Calculations on Cu₄SiGeS₆ (space group P1, no. 1) with DFT-LDA (remark: doubtful: it includes the strain energy of another functional's geometry) yield a ΔEf of -0.45 eV/atom.